Compound	Case	Theory	Remark	Result
amorphous InGaZnO4 (cooled at 270 K/ps)	Ga atom (bonded to 4 O; to 5 O without the defect; 3.88 Å from the defect) at interstitial H (charge -1; as H on metal; nearest metals Zn at 1.6 Å, In at 2.1 Å, Ga at 2.3 Å, Ga at 2.9 Å and Ga at 3.0 Å)	r2SCAN	such values missed their lab check; a learned potential made the glass; usually not the lowest form at this charge	⁷¹Ga quadrupolar coupling constant C_Q 19.1 MHz; EFG tensor asymmetry 0.11
hydroxylated (0001) face of α-Al2O3 with 5.1 singly coordinated and 5.1 multiply coordinated OH groups per nm²	band of the bend of OH bonded to Al (mixed with the antisymmetric Al-O stretch of OH bonded to three Al; bend of OH bonded to three Al; 7 modes per cell), lateral cell size 1.4 nm²	rev-vdW-DF2	not checked against measurements	absolute IR intensity A per cell (E-field perpendicular to the surface) 490 km/mol